First-principles data

formula	symmetry	system	theory	remark	result
the aqueous cleavage of the Si-N bond of Si(NH2)2(OH)-NHSiH3 (a cluster model of silicon nitride) by HF	-	2 further explicit waters, etchant at 1 mol/L, associative path	r²SCAN-D4/SMD//B3LYP-D4	this method missed its lab check	Gibbs energy of the fourth intermediate relative to the separated reactants (adduct, 25 °C) -68.1 kJ/mol; Gibbs energy of the fifth intermediate relative to the separated reactants (adduct, 25 °C) -28.2 kJ/mol; Gibbs energy of the sixth transition state relative to the separated reactants (H transfer, 25 °C) -30.2 kJ/mol; Gibbs energy of the sixth intermediate relative to the separated reactants (adduct, 25 °C) -31.8 kJ/mol; Gibbs energy of the seventh transition state relative to the separated reactants (Si-N breaks, 25 °C) -24.6 kJ/mol; Gibbs energy of the product complex relative to the separated reactants (25 °C) -81.4 kJ/mol
amorphous In-Ga-Zn oxide (In:Ga:Zn = 1:4:1)	-	Ga atom (with a share of the trapped electrons; neighbours O at 1.86, 1.91 and 2.05 Å; nearest metal Zn at 2.39 Å; 3.89 Å from the defect) at an O vacancy holding one H (charge -1; as H on metal; the missing O was bonded to 1 In, 1 Ga and 2 Zn; nearest metals Zn at 1.9 Å, Zn at 2.0 Å, Ga at 2.2 Å, In at 2.2 Å and Ga at 3.4 Å)	LAK on r²SCAN geometries	such values missed their lab check; a learned potential made the glass; metals trap two of the electrons, and in HSE06 such forms are almost never as stable as charge +1; includes a lasting rearrangement of the glass	quadrupole coupling C_Q of ⁷¹Ga 25.4 MHz; field-gradient asymmetry η 0.83
amorphous Ga2O3	-	O atom (bonded to 3 Ga at 1.86 to 2.01 Å), defect-free, quenched sample 5	LAK on r²SCAN geometries	such values missed their lab check; a learned potential made the glass	quadrupole coupling C_Q of ¹⁷O 6.60 MHz
Rh	Fm-3m	under a constant hydrostatic pressure of 4 GPa, in tension along [111], other stresses relaxed, stress and strain counted from the hydrostatic state	DFT (r2SCAN)	run without spin, though a magnetic state lies lower at the highest stress; past the first instability in r2SCAN	stiffness of the softest long-wavelength acoustic wave (at 10% tensile strain) 50.4 GPa; stiffness of the softest long-wavelength acoustic wave (at 17.5% tensile strain) 2.0 GPa
β-Ga2O3 (C2/m) with Se on 4.17% of the Ga sites (1.6×10²¹ cm⁻³)	-	periodic array of neutral dopants, site beside 4 O, at the undoped r2SCAN lattice, site symmetry m, no spin-orbit coupling	LAK on r²SCAN geometries	not checked against measurements; another form is close in energy, and other methods may prefer it; other states lie between the host-like edges	theoretical change in the band gap on doping (between the host-like band edges) 0.277 eV
CH₂C* → CHC* + H* step on a η2-CuAl(001) slab with Al/Cu termination, Miller indices referred to axes b < c < a	-	-	optB88-vdW//rev-vdW-DF2	the same calculation in rev-vdW-DF2 missed its lab check	activation barrier from the adsorbed reactant 1.10 eV
adsorbate-free InAs(110)	-	reaction Te(C2H5)2(g) → TeC2H5* + C2H5* (dissociative adsorption; TeC2H5 goes to the In atom and C2H5 to the As atom) at two bonded surface atoms (bare In and bare As), periodic surface cell, 1.57 nm²	r²SCAN+rVV10	-	Bader charge of the reacting As atom at the transition state -0.67 e; Bader charge of the reacting In atom at the transition state 0.77 e; Bader charge of the reacting Te atom at the transition state 0.01 e; Bader charge of the reacting C atom at the transition state -0.09 e
V₂N	P-31m, No. 162	Y diffusion via vacancies, substitutional on the V site, paired with a V vacancy, chemical potentials limited by the elemental phases or spontaneous vacancy formation, competing compounds neglected	PBEsol on r²SCAN geometries	the same calculation in r2SCAN missed its lab check; diffusion in real samples may be far faster	activation energy of diffusion with equilibrium vacancies (V-rich) 5.22 eV; activation energy of diffusion with equilibrium vacancies (N-rich) 3.54 eV